Relaxed structures from a DFT study of a neutral Ga atom on Si's site in H-covered Si(001)-2×1, strained by −3.0% in its plane

They can include metastable forms, forms that only their symmetry keeps from distorting, and reference structures, such as a clean host or a free molecule. Many lattices were held, and may come from another functional. Learned potentials proposed many of the starting structures, and made any amorphous part.

A slab (1 Ga, 48 H and 223 Si atoms, net moment 1 μB), relaxed in r2SCAN+rVV10 with the first 64 atoms held:
272
Lattice="14.9135 0 0 0 14.9135 0 0 0 32.5" pbc="T T F"
H 1.111 1.864 6
H 2.618 1.864 6
H 4.839 1.864 6
H 6.346 1.864 6
H 8.568 1.864 6
H 10.074 1.864 6
H 12.296 1.864 6
H 13.803 1.864 6
H 1.111 5.593 6
H 2.618 5.593 6
H 4.839 5.593 6
H 6.346 5.593 6
H 8.568 5.593 6
H 10.074 5.593 6
H 12.296 5.593 6
H 13.803 5.593 6
H 1.111 9.321 6
H 2.618 9.321 6
H 4.839 9.321 6
H 6.346 9.321 6
H 8.568 9.321 6
H 10.074 9.321 6
H 12.296 9.321 6
H 13.803 9.321 6
H 1.111 13.049 6
H 2.618 13.049 6
H 4.839 13.049 6
H 6.346 13.049 6
H 8.568 13.049 6
H 10.074 13.049 6
H 12.296 13.049 6
H 13.803 13.049 6
Si 0 1.864 6.993
Si 3.728 1.864 6.993
Si 7.457 1.864 6.993
Si 11.185 1.864 6.993
Si 0 5.593 6.993
Si 3.728 5.593 6.993
Si 7.457 5.593 6.993
Si 11.185 5.593 6.993
Si 0 9.321 6.993
Si 3.728 9.321 6.993
Si 7.457 9.321 6.993
Si 11.185 9.321 6.993
Si 0 13.049 6.993
Si 3.728 13.049 6.993
Si 7.457 13.049 6.993
Si 11.185 13.049 6.993
Si 0 0 8.38
Si 3.728 0 8.38
Si 7.457 0 8.38
Si 11.185 0 8.38
Si 0 3.728 8.38
Si 3.728 3.728 8.38
Si 7.457 3.728 8.38
Si 11.185 3.728 8.38
Si 0 7.457 8.38
Si 3.728 7.457 8.38
Si 7.457 7.457 8.38
Si 11.185 7.457 8.38
Si 0 11.185 8.38
Si 3.728 11.185 8.38
Si 7.457 11.185 8.38
Si 11.185 11.185 8.38
Si 1.865 0 9.762
Si 5.592 0 9.769
Si 9.322 0 9.762
Si 13.048 0 9.769
Si 1.864 3.728 9.763
Si 5.592 3.729 9.769
Si 9.321 3.728 9.763
Si 13.049 3.728 9.769
Si 1.865 7.457 9.762
Si 5.592 7.457 9.769
Si 9.322 7.457 9.762
Si 13.048 7.457 9.769
Si 1.864 11.185 9.763
Si 5.592 11.185 9.769
Si 9.321 11.185 9.762
Si 13.049 11.185 9.769
Si 1.864 1.864 11.147
Si 9.321 1.864 11.146
Si 1.864 5.593 11.147
Si 9.321 5.593 11.147
Si 1.864 9.321 11.146
Si 9.321 9.321 11.146
Si 1.864 13.05 11.147
Si 9.321 13.05 11.146
Si 5.591 1.864 11.158
Si 13.048 1.864 11.158
Si 5.591 5.592 11.159
Si 13.048 5.593 11.158
Si 5.591 9.32 11.159
Si 13.048 9.321 11.158
Si 5.591 13.049 11.158
Si 13.048 13.05 11.158
Si 0.006 1.862 12.539
Si 3.721 1.863 12.54
Si 7.463 1.863 12.538
Si 11.177 1.864 12.541
Si 0.006 5.592 12.539
Si 3.72 5.592 12.541
Si 7.462 5.593 12.539
Si 11.177 5.593 12.54
Si 0.005 9.32 12.539
Si 3.72 9.32 12.54
Si 7.463 9.32 12.538
Si 11.177 9.321 12.54
Si 0.006 13.05 12.539
Si 3.721 13.049 12.54
Si 7.462 13.049 12.538
Si 11.177 13.05 12.54
Si 0.009 -0.001 13.928
Si 3.717 -0.001 13.929
Si 7.467 -0.001 13.927
Si 11.173 0 13.928
Si 0.008 3.727 13.925
Si 3.712 3.727 13.928
Si 7.466 3.727 13.927
Si 11.17 3.729 13.928
Si 0.008 7.456 13.926
Si 3.714 7.456 13.928
Si 7.466 7.456 13.927
Si 11.172 7.457 13.928
Si 0.008 11.185 13.926
Si 3.713 11.185 13.927
Si 7.466 11.185 13.926
Si 11.171 11.185 13.927
Si 1.862 -0.001 15.336
Si 5.593 -0.001 15.294
Si 9.319 -0.001 15.337
Si 13.047 0 15.295
Si 1.859 3.727 15.337
Si 5.589 3.727 15.291
Si 9.317 3.728 15.337
Si 13.046 3.727 15.292
Si 1.861 7.456 15.336
Si 5.59 7.456 15.292
Si 9.319 7.456 15.336
Si 13.047 7.456 15.293
Si 1.86 11.185 15.336
Si 5.589 11.184 15.29
Si 9.318 11.184 15.337
Si 13.046 11.185 15.292
Si 1.861 1.862 16.734
Si 5.591 1.864 16.675
Si 9.32 1.863 16.734
Si 13.046 1.864 16.673
Si 1.859 5.591 16.732
Si 5.588 5.591 16.671
Si 9.319 5.592 16.734
Si 13.047 5.591 16.67
Si 1.859 9.321 16.732
Si 5.589 9.321 16.671
Si 9.319 9.32 16.734
Si 13.047 9.322 16.67
Si 1.861 13.049 16.733
Si 5.591 13.047 16.674
Si 9.32 13.048 16.735
Si 13.046 13.048 16.673
Si 3.757 1.862 18.09
Si 7.425 1.866 18.091
Si 11.214 1.864 18.093
Si 14.879 1.863 18.091
Si 3.754 5.591 18.087
Si 7.421 5.592 18.088
Si 11.216 5.591 18.089
Si 14.878 5.592 18.09
Si 3.755 9.32 18.087
Si 7.422 9.319 18.087
Si 11.216 9.319 18.089
Si 14.878 9.322 18.09
Si 3.757 13.049 18.09
Si 7.425 13.045 18.091
Si 11.214 13.046 18.094
Si 14.879 13.049 18.091
Si 3.771 -0.001 19.481
Si 14.863 -0.001 19.481
Si 3.771 3.728 19.477
Si 7.414 3.731 19.485
Si 11.229 3.729 19.481
Si 14.865 3.727 19.478
Si 3.768 7.456 19.475
Si 7.407 7.456 19.48
Si 11.234 7.455 19.475
Si 14.864 7.457 19.478
Si 3.771 11.183 19.477
Si 7.414 11.179 19.484
Si 11.229 11.18 19.481
Si 14.865 11.186 19.479
Si 7.408 14.912 19.48
Si 11.23 14.912 19.48
Si 1.86 -0.001 20.78
Si 1.862 3.728 20.777
Si 9.322 3.742 20.785
Si 1.86 7.455 20.777
Si 9.322 7.453 20.767
Si 1.862 11.182 20.777
Si 9.322 11.165 20.785
Si 9.318 14.911 20.775
Si 5.59 3.731 20.948
Si 5.584 7.455 20.947
Si 5.591 11.181 20.947
Si 5.591 -0.001 20.953
Si 13.046 -0.001 20.959
Si 13.048 3.728 20.953
Si 13.05 7.456 20.954
Si 13.049 11.183 20.953
Si 1.86 1.864 22.135
Si 9.319 1.867 22.128
Si 1.862 5.591 22.135
Si 1.862 9.319 22.135
Si 1.86 13.046 22.134
Si 9.32 13.041 22.128
Si 9.315 5.61 22.151
Si 9.317 9.297 22.15
Si 5.588 1.869 22.376
Si 13.044 1.866 22.376
Si 5.596 5.594 22.38
Si 13.044 5.59 22.372
Si 5.597 9.317 22.379
Si 13.045 9.322 22.373
Si 5.588 13.043 22.375
Si 13.044 13.046 22.376
Si 0.091 1.866 23.649
Si 3.629 1.865 23.648
Si 7.551 1.881 23.636
Si 11.083 1.871 23.648
Si 0.09 5.594 23.645
Si 3.633 5.593 23.645
Si 7.544 5.662 23.645
Si 7.545 9.247 23.644
Si 0.091 9.318 23.646
Si 3.634 9.317 23.644
Si 0.091 13.047 23.649
Si 3.629 13.047 23.648
Si 7.55 13.029 23.636
Si 11.083 13.04 23.649
Si 11.096 5.624 23.655
Si 11.097 9.287 23.656
Si 0.665 -0.001 24.911
Si 3.057 -0.001 24.912
Si 10.514 -0.001 24.912
Si 0.665 3.731 24.912
Si 3.057 3.731 24.912
Si 10.516 3.748 24.907
Si 8.131 3.77 24.91
Si 0.667 7.456 24.912
Si 3.059 7.455 24.912
Si 8.128 11.14 24.909
Si 0.667 11.181 24.911
Si 3.059 11.18 24.91
Si 10.514 11.162 24.908
Si 8.127 14.912 24.912
Si 10.596 7.456 25.002
Ga 8.166 7.453 25.215
H 11.435 7.456 26.238
H 0.086 -0.001 26.286
H 3.64 -0.001 26.285
H 11.093 -0.001 26.286
H 0.085 3.729 26.286
H 3.64 3.728 26.284
H 7.546 3.74 26.281
H 11.093 3.733 26.283
H 0.087 7.455 26.286
H 3.641 7.455 26.284
H 0.087 11.182 26.285
H 3.642 11.183 26.283
H 7.542 11.168 26.28
H 11.091 11.176 26.283
H 7.537 14.911 26.281
H 7.458 7.455 26.598

A slab (1 Ga, 48 H and 223 Si atoms, net moment 1 μB), relaxed in r2SCAN+rVV10 with the first 64 atoms held:
272
Lattice="14.9135 0 0 0 14.9135 0 0 0 32.5" pbc="T T F"
H 1.111 1.864 6
H 2.618 1.864 6
H 4.839 1.864 6
H 6.346 1.864 6
H 8.568 1.864 6
H 10.074 1.864 6
H 12.296 1.864 6
H 13.803 1.864 6
H 1.111 5.593 6
H 2.618 5.593 6
H 4.839 5.593 6
H 6.346 5.593 6
H 8.568 5.593 6
H 10.074 5.593 6
H 12.296 5.593 6
H 13.803 5.593 6
H 1.111 9.321 6
H 2.618 9.321 6
H 4.839 9.321 6
H 6.346 9.321 6
H 8.568 9.321 6
H 10.074 9.321 6
H 12.296 9.321 6
H 13.803 9.321 6
H 1.111 13.049 6
H 2.618 13.049 6
H 4.839 13.049 6
H 6.346 13.049 6
H 8.568 13.049 6
H 10.074 13.049 6
H 12.296 13.049 6
H 13.803 13.049 6
Si 0 1.864 6.993
Si 3.728 1.864 6.993
Si 7.457 1.864 6.993
Si 11.185 1.864 6.993
Si 0 5.593 6.993
Si 3.728 5.593 6.993
Si 7.457 5.593 6.993
Si 11.185 5.593 6.993
Si 0 9.321 6.993
Si 3.728 9.321 6.993
Si 7.457 9.321 6.993
Si 11.185 9.321 6.993
Si 0 13.049 6.993
Si 3.728 13.049 6.993
Si 7.457 13.049 6.993
Si 11.185 13.049 6.993
Si 0 0 8.38
Si 3.728 0 8.38
Si 7.457 0 8.38
Si 11.185 0 8.38
Si 0 3.728 8.38
Si 3.728 3.728 8.38
Si 7.457 3.728 8.38
Si 11.185 3.728 8.38
Si 0 7.457 8.38
Si 3.728 7.457 8.38
Si 7.457 7.457 8.38
Si 11.185 7.457 8.38
Si 0 11.185 8.38
Si 3.728 11.185 8.38
Si 7.457 11.185 8.38
Si 11.185 11.185 8.38
Si 1.865 0 9.762
Si 5.592 0 9.768
Si 9.321 0 9.762
Si 13.048 0 9.769
Si 1.865 3.728 9.762
Si 5.592 3.728 9.769
Si 9.321 3.729 9.763
Si 13.049 3.729 9.769
Si 1.865 7.457 9.763
Si 5.592 7.457 9.769
Si 9.321 7.457 9.763
Si 13.048 7.457 9.769
Si 1.865 11.185 9.762
Si 5.592 11.185 9.769
Si 9.321 11.185 9.762
Si 13.049 11.185 9.769
Si 1.865 1.864 11.146
Si 9.321 1.864 11.147
Si 1.864 5.593 11.146
Si 9.321 5.593 11.147
Si 1.864 9.322 11.147
Si 9.321 9.321 11.147
Si 1.866 13.05 11.146
Si 9.321 13.05 11.146
Si 5.592 1.864 11.159
Si 13.048 1.864 11.159
Si 5.591 5.593 11.159
Si 13.048 5.593 11.158
Si 5.592 9.32 11.159
Si 13.048 9.322 11.159
Si 5.592 13.049 11.158
Si 13.047 13.05 11.158
Si 0.007 1.863 12.538
Si 3.721 1.864 12.54
Si 7.463 1.864 12.539
Si 11.177 1.865 12.54
Si 0.006 5.594 12.538
Si 3.721 5.593 12.54
Si 7.462 5.593 12.539
Si 11.177 5.593 12.54
Si 0.006 9.322 12.539
Si 3.721 9.321 12.54
Si 7.463 9.32 12.539
Si 11.177 9.322 12.541
Si 3.722 13.05 12.54
Si 0.007 13.05 12.535
Si 7.462 13.05 12.538
Si 11.176 13.05 12.54
Si 0.011 -0.001 13.925
Si 3.718 0 13.929
Si 7.466 0 13.928
Si 11.171 0 13.928
Si 0.009 3.729 13.924
Si 3.714 3.729 13.928
Si 7.465 3.728 13.927
Si 11.17 3.729 13.927
Si 0.009 7.458 13.926
Si 3.715 7.457 13.928
Si 7.466 7.457 13.928
Si 11.172 7.457 13.928
Si 0.009 11.188 13.924
Si 3.716 11.186 13.929
Si 7.465 11.185 13.926
Si 11.17 11.186 13.927
Si 1.863 0 15.336
Si 5.593 0.001 15.296
Si 9.318 0.001 15.338
Si 13.049 -0.001 15.29
Si 1.86 3.73 15.336
Si 5.59 3.73 15.292
Si 9.317 3.73 15.337
Si 13.048 3.729 15.29
Si 1.862 7.459 15.336
Si 5.59 7.457 15.294
Si 9.318 7.456 15.338
Si 13.048 7.458 15.291
Si 1.861 11.189 15.335
Si 5.591 11.186 15.294
Si 9.316 11.185 15.337
Si 13.047 11.188 15.289
Si 1.861 1.865 16.731
Si 5.592 1.867 16.676
Si 9.318 1.866 16.735
Si 13.049 1.863 16.665
Si 1.862 5.594 16.732
Si 5.591 5.593 16.676
Si 9.319 5.592 16.736
Si 13.049 5.593 16.669
Si 1.86 9.325 16.73
Si 5.591 9.321 16.676
Si 9.317 9.321 16.734
Si 13.047 9.325 16.666
Si 5.593 13.049 16.678
Si 9.319 13.049 16.735
Si 1.869 13.051 16.736
Si 13.049 13.05 16.671
Si 3.755 1.867 18.088
Si 7.425 1.873 18.095
Si 11.218 1.864 18.084
Si 14.878 1.866 18.087
Si 3.756 5.595 18.09
Si 7.423 5.593 18.094
Si 11.218 5.592 18.087
Si 14.88 5.595 18.088
Si 3.754 9.325 18.087
Si 7.423 9.315 18.095
Si 11.216 9.32 18.085
Si 14.877 9.325 18.086
Si 7.426 13.05 18.096
Si 11.216 13.049 18.09
Si 3.764 13.052 18.099
Si 14.884 13.051 18.088
Si 3.779 0.008 19.486
Si 7.413 0.006 19.485
Si 11.232 0.001 19.474
Si 14.871 0.002 19.475
Si 3.771 3.729 19.479
Si 7.41 3.734 19.495
Si 11.231 3.725 19.471
Si 14.862 3.729 19.474
Si 3.769 7.463 19.476
Si 7.41 7.452 19.494
Si 11.229 7.458 19.472
Si 14.862 7.462 19.474
Si 3.779 11.183 19.486
Si 7.414 11.181 19.485
Si 11.232 11.183 19.474
Si 14.871 11.188 19.476
Si 1.865 0.004 20.779
Si 9.325 0.007 20.779
Si 1.856 3.731 20.773
Si 9.332 3.749 20.779
Si 9.329 7.431 20.781
Si 1.856 7.461 20.773
Si 1.866 11.186 20.779
Si 9.326 11.176 20.779
Si 13.052 0 20.947
Si 13.045 3.734 20.949
Si 13.045 7.456 20.949
Si 13.052 11.188 20.946
Si 5.599 0.016 20.962
Si 5.581 3.749 20.956
Si 5.579 7.444 20.953
Si 5.599 11.176 20.962
Si 1.867 1.869 22.134
Si 9.33 1.88 22.132
Si 1.824 5.596 22.126
Si 1.868 9.321 22.135
Si 9.331 9.301 22.13
Si 9.327 13.049 22.127
Si 1.866 13.052 22.133
Si 9.292 5.588 22.164
Si 5.602 1.888 22.392
Si 13.056 1.865 22.362
Si 5.564 5.598 22.398
Si 13.033 5.596 22.376
Si 5.601 9.304 22.391
Si 13.056 9.324 22.363
Si 5.592 13.053 22.376
Si 13.054 13.051 22.368
Si 0.094 1.866 23.642
Si 11.105 1.871 23.639
Si 0.07 5.596 23.647
Si 3.591 5.595 23.618
Si 11.082 5.594 23.64
Si 0.095 9.323 23.643
Si 7.573 9.284 23.649
Si 11.104 9.315 23.64
Si 0.097 13.052 23.645
Si 3.633 13.052 23.648
Si 7.557 13.052 23.634
Si 11.095 13.051 23.641
Si 3.633 1.874 23.652
Si 7.572 1.904 23.652
Ga 7.496 5.595 23.729
Si 3.634 9.315 23.653
Si 0.668 0.004 24.91
Si 3.06 0.005 24.911
Si 8.144 0.011 24.91
Si 10.529 0.006 24.91
Si 0.652 3.732 24.908
Si 3.041 3.742 24.906
Si 10.571 3.726 24.941
Si 3.042 7.448 24.908
Si 0.652 7.458 24.912
Si 10.565 7.461 24.942
Si 0.668 11.186 24.908
Si 3.06 11.185 24.91
Si 8.142 11.177 24.908
Si 10.527 11.181 24.908
Si 8.199 3.7 25.038
Si 8.193 7.491 25.042
H 0.086 0.002 26.283
H 3.639 0.001 26.285
H 7.556 0.004 26.281
H 11.113 0.002 26.282
H 0.066 3.722 26.28
H 11.234 3.716 26.278
H 3.627 3.755 26.278
H 3.629 7.433 26.279
H 0.065 7.467 26.283
H 11.23 7.469 26.278
H 0.087 11.188 26.282
H 3.639 11.19 26.285
H 7.555 11.18 26.278
H 11.109 11.185 26.281
H 7.689 3.523 26.43
H 7.685 7.678 26.433

A slab (1 Ga, 48 H and 223 Si atoms, net moment 1 μB), relaxed in r2SCAN+rVV10 with the first 64 atoms held:
272
Lattice="14.9135 0 0 0 14.9135 0 0 0 32.5" pbc="T T F"
H 1.111 1.864 6
H 2.618 1.864 6
H 4.839 1.864 6
H 6.346 1.864 6
H 8.568 1.864 6
H 10.074 1.864 6
H 12.296 1.864 6
H 13.803 1.864 6
H 1.111 5.593 6
H 2.618 5.593 6
H 4.839 5.593 6
H 6.346 5.593 6
H 8.568 5.593 6
H 10.074 5.593 6
H 12.296 5.593 6
H 13.803 5.593 6
H 1.111 9.321 6
H 2.618 9.321 6
H 4.839 9.321 6
H 6.346 9.321 6
H 8.568 9.321 6
H 10.074 9.321 6
H 12.296 9.321 6
H 13.803 9.321 6
H 1.111 13.049 6
H 2.618 13.049 6
H 4.839 13.049 6
H 6.346 13.049 6
H 8.568 13.049 6
H 10.074 13.049 6
H 12.296 13.049 6
H 13.803 13.049 6
Si 0 1.864 6.993
Si 3.728 1.864 6.993
Si 7.457 1.864 6.993
Si 11.185 1.864 6.993
Si 0 5.593 6.993
Si 3.728 5.593 6.993
Si 7.457 5.593 6.993
Si 11.185 5.593 6.993
Si 0 9.321 6.993
Si 3.728 9.321 6.993
Si 7.457 9.321 6.993
Si 11.185 9.321 6.993
Si 0 13.049 6.993
Si 3.728 13.049 6.993
Si 7.457 13.049 6.993
Si 11.185 13.049 6.993
Si 0 0 8.38
Si 3.728 0 8.38
Si 7.457 0 8.38
Si 11.185 0 8.38
Si 0 3.728 8.38
Si 3.728 3.728 8.38
Si 7.457 3.728 8.38
Si 11.185 3.728 8.38
Si 0 7.457 8.38
Si 3.728 7.457 8.38
Si 7.457 7.457 8.38
Si 11.185 7.457 8.38
Si 0 11.185 8.38
Si 3.728 11.185 8.38
Si 7.457 11.185 8.38
Si 11.185 11.185 8.38
Si 1.865 0 9.763
Si 5.592 0 9.768
Si 9.322 -0.001 9.763
Si 13.048 0.001 9.768
Si 1.864 3.729 9.763
Si 5.592 3.729 9.769
Si 9.321 3.728 9.763
Si 13.049 3.728 9.769
Si 1.865 7.458 9.762
Si 5.592 7.457 9.768
Si 9.322 7.456 9.762
Si 13.048 7.457 9.768
Si 1.864 11.186 9.763
Si 5.592 11.185 9.768
Si 9.321 11.185 9.763
Si 13.049 11.185 9.768
Si 1.864 1.865 11.147
Si 9.322 1.863 11.147
Si 1.863 5.594 11.147
Si 9.322 5.592 11.147
Si 1.864 9.322 11.147
Si 9.322 9.321 11.146
Si 9.322 13.049 11.147
Si 1.864 13.05 11.147
Si 5.591 1.864 11.158
Si 13.048 1.864 11.158
Si 5.591 5.593 11.159
Si 13.047 5.593 11.157
Si 5.592 9.321 11.159
Si 13.048 9.321 11.158
Si 5.591 13.049 11.158
Si 13.048 13.05 11.155
Si 0.005 1.864 12.539
Si 3.721 1.865 12.54
Si 7.463 1.863 12.538
Si 11.178 1.864 12.541
Si 0.004 5.594 12.537
Si 3.721 5.593 12.539
Si 7.463 5.592 12.538
Si 11.178 5.593 12.54
Si 0.005 9.322 12.539
Si 3.721 9.321 12.539
Si 7.463 9.32 12.538
Si 11.178 9.321 12.54
Si 7.462 13.049 12.538
Si 11.18 13.05 12.539
Si 0.003 13.051 12.537
Si 3.722 13.05 12.54
Si 0.007 0 13.927
Si 3.717 0.001 13.93
Si 7.466 -0.001 13.929
Si 11.175 -0.001 13.928
Si 0.006 3.73 13.924
Si 3.713 3.729 13.929
Si 7.466 3.727 13.927
Si 11.172 3.729 13.927
Si 0.008 7.458 13.926
Si 3.715 7.457 13.928
Si 7.467 7.456 13.928
Si 11.174 7.457 13.927
Si 0.005 11.188 13.924
Si 3.714 11.186 13.929
Si 7.465 11.184 13.928
Si 11.173 11.186 13.926
Si 1.861 -0.001 15.334
Si 5.591 0 15.296
Si 13.048 0.003 15.297
Si 1.858 3.731 15.334
Si 5.59 3.729 15.291
Si 9.319 3.727 15.334
Si 13.046 3.73 15.293
Si 1.86 7.458 15.334
Si 5.591 7.456 15.291
Si 9.321 7.455 15.335
Si 13.048 7.457 15.295
Si 1.858 11.191 15.332
Si 5.59 11.184 15.294
Si 9.319 11.186 15.334
Si 13.046 11.184 15.295
Si 9.321 14.909 15.334
Si 1.858 1.865 16.727
Si 5.591 1.868 16.679
Si 9.324 1.86 16.727
Si 13.048 1.869 16.676
Si 1.859 5.595 16.732
Si 5.59 5.592 16.678
Si 9.319 5.591 16.733
Si 13.046 5.593 16.674
Si 1.855 9.327 16.726
Si 5.59 9.318 16.679
Si 9.322 9.322 16.728
Si 13.045 9.32 16.676
Si 5.589 13.048 16.682
Si 9.314 13.047 16.736
Si 13.046 13.049 16.671
Si 1.865 13.052 16.736
Si 3.748 1.868 18.084
Si 7.433 1.864 18.083
Si 11.213 1.868 18.093
Si 14.883 1.872 18.093
Si 3.752 5.595 18.088
Si 7.426 5.59 18.089
Si 11.213 5.592 18.092
Si 14.879 5.595 18.092
Si 3.745 9.324 18.081
Si 7.43 9.319 18.085
Si 11.21 9.316 18.093
Si 14.88 9.32 18.093
Si 7.42 13.047 18.1
Si 11.211 13.049 18.087
Si 3.758 13.052 18.1
Si 14.881 13.051 18.087
Si 3.772 0.011 19.489
Si 7.407 0.007 19.488
Si 11.225 -0.001 19.473
Si 14.868 0.002 19.472
Si 3.77 3.729 19.484
Si 7.412 3.723 19.484
Si 11.223 3.731 19.483
Si 14.874 3.735 19.485
Si 3.766 7.464 19.481
Si 7.409 7.457 19.484
Si 11.22 7.452 19.485
Si 14.87 7.456 19.484
Si 3.773 11.179 19.489
Si 7.407 11.176 19.49
Si 11.224 11.185 19.474
Si 14.867 11.188 19.473
Si 1.859 0.009 20.782
Si 9.32 0.004 20.781
Si 1.865 3.75 20.795
Si 9.318 3.743 20.793
Si 1.861 7.445 20.794
Si 9.314 7.439 20.794
Si 1.858 11.184 20.78
Si 9.32 11.179 20.782
Si 5.592 3.744 20.926
Si 13.048 3.731 20.947
Si 5.586 7.444 20.924
Si 13.046 7.458 20.948
Si 13.046 11.192 20.94
Si 13.047 14.91 20.94
Si 5.59 0.02 20.965
Si 5.589 11.167 20.966
Si 1.862 1.876 22.138
Si 9.321 1.87 22.137
Si 1.856 9.318 22.137
Si 9.316 9.312 22.138
Si 9.317 13.049 22.131
Si 1.861 13.053 22.13
Si 1.863 5.598 22.184
Si 9.317 5.59 22.183
Si 5.592 1.902 22.405
Si 13.048 1.857 22.352
Si 13.047 5.594 22.364
Si 5.586 9.284 22.404
Si 13.044 9.332 22.353
Si 5.589 13.05 22.385
Si 13.047 13.051 22.364
Ga 5.588 5.594 22.482
Si 0.079 1.864 23.636
Si 11.103 1.861 23.635
Si 0.075 9.33 23.637
Si 11.098 9.325 23.636
Si 7.552 13.05 23.647
Si 0.09 13.054 23.642
Si 3.627 13.053 23.646
Si 11.089 13.05 23.64
Si 3.618 1.896 23.665
Si 7.566 1.891 23.665
Si 0.064 5.596 23.655
Si 3.596 5.599 23.732
Si 7.582 5.589 23.729
Si 11.116 5.594 23.654
Si 3.612 9.297 23.662
Si 7.559 9.291 23.665
Si 0.66 0.005 24.906
Si 3.052 0.009 24.909
Si 8.132 0.005 24.91
Si 10.524 0.002 24.905
Si 0.598 3.721 24.926
Si 10.586 3.719 24.925
Si 0.592 7.471 24.926
Si 10.58 7.467 24.927
Si 0.658 11.189 24.906
Si 3.05 11.183 24.907
Si 8.126 11.178 24.908
Si 10.518 11.185 24.903
Si 2.982 3.731 24.966
Si 8.202 3.726 24.967
Si 2.975 7.464 24.967
Si 8.195 7.456 24.965
H 0.077 0.003 26.279
H 3.63 -0.001 26.284
H 3.546 3.682 26.346
H 7.638 3.677 26.347
H 11.215 3.7 26.277
H 14.884 3.701 26.279
H 3.541 7.515 26.346
H 7.631 7.504 26.345
H 11.208 7.487 26.28
H 14.877 7.49 26.279
H 0.076 11.192 26.279
H 3.628 11.191 26.282
H 7.551 11.188 26.284
H 11.102 11.188 26.276
H 7.556 14.911 26.285
H 11.108 14.912 26.278
